Computed values

gas-phase EI fragmentation CH₂Cl + e⁻ → [CH₂]⁺ + Cl + 2e⁻
functional: r2SCAN-D4//ωB97X-D3(BJ)
remark: not checked against measurements
thermodynamic threshold energy at 0 K: 14.64 eV

the gas-phase ion-pair formation e⁻ + SiH3(CH2Ph) → SiH2(CH2Ph)⁺ (rearranged) + H⁻ + e⁻
functional: CCSD(T)//ωB97X-D3(BJ)
remark: not checked against measurements
thermodynamic threshold energy at 0 K: 9.62 eV

dipolar dissociation (DD) channel e⁻ + SnCl₄(PH₃) → Cl⁻ + [SnCl₃(PH₃)]⁺ + e⁻ (gas phase)
functional: r2SCAN-D4//ωB97X-D3(BJ)
remark: not checked against measurements
thermodynamic threshold energy at 0 K: 6.85 eV

appearance of F⁺ from gaseous TeOF under electron impact (co-products: TeO + 2 e⁻)
functional: r2SCAN-D4//ωB97X-D3(BJ)
remark: not checked against measurements
thermodynamic threshold energy at 0 K: 21.23 eV